When the product complex of the gas-phase ligand exchange SiH2I2 + Al(N(CH3)2)3 → SiH2IN(CH3)2 + Al(N(CH3)2)2I (singlet) is calculated with ωB97X-D3(BJ), the distance between the Si and I atoms whose bond is broken in the reaction is 4.27 Å, the Mayer bond order of the Si–I bond broken in the reaction is 0.00, the distance between the Al and N atoms whose bond is broken in the reaction is 1.97 Å, the Mayer bond order of the Al–N bond broken in the reaction is 0.65, the r_Si–N (bond formed during the reaction) is 1.84 Å and the Si-N Mayer bond order (bond formed by the reaction) is 0.80.